Simulation summary

r2SCAN+rVV10 gives Hf(BH4)4 (P-43m) an average Hf Bader charge of 2.33 e, an average B Bader charge of 1.75 e and an average H Bader charge of -0.58 e. r²SCAN predicts that IrHf3C (No. 63) has a CIE 1976 lightness of 76, a redness (a*) of 1, a b* coordinate in CIELAB colour space of 4 and a CIE 1976 a,b chroma of 5. r2SCAN+rVV10 gives Cu2Li2Br5 (No. 2) a first-neighbor distance r(Cu–Br) of 2.38 Å and a first-neighbor distance r(Li–Br) of 2.49 Å. r²SCAN predicts that GaAuTi4N2 (No. 187) has an average Ti Bader charge of 1.51 e, an average Au Bader charge of -1.19 e, an average Ga Bader charge of -1.00 e and an average N Bader charge of -1.91 e. r²SCAN predicts that Os3U (No. 221) has a Fermi-level density of states g(EF) in the presence of SOC of 0.67 per eV per atom. r²SCAN predicts that PtTi2ZrN (No. 123) has a N_4d(EF) of Zr in states/(eV·Zr atom) of 0.48, a N_3d(EF) of Ti in states/(eV·Ti atom) of 1.02, a N_5d(EF) of Pt in states/(eV·Pt atom) of 0.24 and a N_2p(EF) of N in states/(eV·N atom) of 0.033. r²SCAN gives YLiOSe (No. 129) a calculated electronic band gap of 3.21 eV. r²SCAN gives the 99Ru Mössbauer spectrum of RuGa (C2/m) an isomeric shift of ruthenium referred to Ru metal of -0.41 mm/s, an eQV_zz(Ru) of -0.07 mm/s, a Vzz at the Ru nucleus of -0.86 ×10²¹ V/m² and an asymmetry parameter η of the Ru EFG tensor of 0.49.